First-principles data

DFT (PBEsol) gives yttrium indium aluminum nitride (Y<sub>2</sub>In<sub>2</sub>AlN<sub>5</sub>) (R-3m, rhombohedral) a volume of 12 Å^3/atom.
DFT (PBEsol) gives intermetallic TiRuGa (Imma, orthorhombic) a K<sub>0</sub> of 181 GPa.
r2SCAN meta-GGA gives Sr4SbPBr2 (#119) (at a pressure of 1 GPa) a relative volume change of -3.344 %.
BEEF-vdW gives WSi<sub>2</sub>C<sub>3</sub> (Imm2, orthorhombic) (+1.5% uniaxial deformation along [001]) a calculated electronic band gap of 0.0 eV.
HSE06 hybrid DFT gives cobalt titanium oxide (CoTiO<sub>3</sub>) (R-3, rhombohedral) a calculated electronic band gap of 3.5 eV. Measurements on it find a band gap of 2.2 eV.
HSE06 hybrid DFT gives lead cadmium tin telluride (PbCdSn<sub>2</sub>Te<sub>4</sub>) (C2/m, monoclinic) a calculated direct gap E<sub>g</sub>,dir of 1.052 eV.
r2SCAN+rVV10 gives ordered ZnS<sub>0.4</sub>Se<sub>0.2</sub>Te<sub>0.4</sub> (Cm, monoclinic) a formation energy per atom of -0.7 eV atom⁻¹.
DFT (PBEsol) predicts that intermetallic MnPdNi<sub>2</sub> (P4/mmm, tetragonal) has a K<sub>0</sub> of 192 GPa.
r2SCANh predicts that In3Ga2P5 (Imm2) has a calculated electronic band gap of 1.8 eV.
LDA (VWN) gives cobalt silver carbide (Co<sub>3</sub>AgC) (Pm-3m, cubic) an electronic DOS in a window of about ±0.2 eV centered on the Fermi energy of 1.389 states/eV per atom, a spin polarization P close to the Fermi level of -76.53 % and a largest on-site spin moment of 0.719 μ_B.
SevenNet-0 (machine-learned potential) predicts that intermetallic MnRh<sub>2</sub>Al<sub>3</sub> (P4/mmm, tetragonal) (biaxial ε<sub>∥</sub> = +0.75%, (001) plane) has a lowest zone-center optical phonon frequency (negative if imaginary) of 103.6 cm-1.
r2SCAN meta-GGA gives lanthanum copper silicide (LaCuSi) (P-6m2, hexagonal) (lattice fixed to that of LaZnSi) a spin polarization P close to the Fermi level of 44.70 % and a largest on-site spin moment of 0.079 μ_B.
DFT (PBEsol) predicts that Hf2CGe (R3m) has an electronic DOS in a window of about ±0.2 eV centered on the Fermi energy of 0.405 states/eV per atom, a mean Fermi speed of 5.759 10⁵ m/s, a Hill-averaged shear modulus G<sub>H</sub> of 103.5 GPa, a Young's modulus E in the Hill approximation of 255.9 GPa, a C<sub>11</sub> of 292.2 GPa and a C<sub>12</sub> of 80.50 GPa.
r2SCAN+rVV10 predicts that tungsten titanium molybdenum sulfide (W<sub>2</sub>TiMoS<sub>8</sub>) (P3m1, trigonal) has a density of 5.789 g/cm^3, a mean NN distance of 2.409 Å, a length of lattice vector a of 3.206 Å, a unit-cell parameter c of 24.75 Å and an average distance from the S site to its 3 nearest neighbors of 2.410 Å.
vdW-DF-cx gives barium copper germanide (BaCuGe<sub>3</sub>) (Fmm2, orthorhombic) an electronic DOS in a window of about ±0.4 eV centered on the Fermi energy of 0.257 states/eV per atom.
HSE06 hybrid DFT gives RbNaAuBi (Ama2) a calculated electronic band gap of 1.1 eV.
DFT (PBEsol) gives intermetallic Nb<sub>2</sub>FePtSn<sub>2</sub> (I-42d, tetragonal) an orientationally averaged effective hole mass (harmonic average) of 1.113 mₑ, a Hill-averaged shear modulus G<sub>H</sub> of 70.42 GPa, a Young's modulus E in the Hill approximation of 186.1 GPa, a C<sub>11</sub> of 276.1 GPa and a C<sub>12</sub> of 128.1 GPa.
DFT (PBEsol) gives NaSbSe<sub>2</sub> (R-3m, rhombohedral) a calculated electronic band gap of 0.6 eV. In the lab, NaSbSe2 (Fm-3m) shows a band gap of 1.3 eV (298 K, approximate).
AM05 predicts that Al<sub>2</sub>BP<sub>3</sub> (P3m1, trigonal) (under 6 GPa) has a volume of 17 Å^3/atom.
SevenNet-0 (machine-learned potential) predicts that intermetallic TiWPtAl<sub>3</sub> (Amm2, orthorhombic) has a Hill-averaged shear modulus G<sub>H</sub> of 26.02 GPa, a Young's modulus E in the Hill approximation of 73.91 GPa, a Poisson's ratio ν<sub>H</sub> in the Hill approximation of 0.420, a polycrystalline P-wave velocity of 4.537 km/s, an isotropic aggregate V<sub>S</sub> of 1.684 km/s and an elastic Debye temperature θ<sub>D</sub> of 229.2 K.
MS1 gives Cd4GeS5 (I4/mmm) a formation energy per atom of -0.4 eV atom⁻¹.
HSEsol gives intermetallic TiCu<sub>4</sub>Al<sub>3</sub> (P4/mmm, tetragonal) an electronic DOS in a window of about ±0.2 eV centered on the Fermi energy of 0.244 states/eV per atom.
r2SCAN meta-GGA gives RbLiMgTe2 (I-4m2) a length of lattice vector a of 4.590 Å, a unit-cell parameter c of 15.33 Å, a density of 3.824 g/cm^3 and a mean NN distance of 3.033 Å.
r2SCAN+SOC gives Pd4CuAl3 (P4/mmm) an electronic DOS in a window of about ±0.2 eV centered on the Fermi energy of 0.335 states/eV per atom.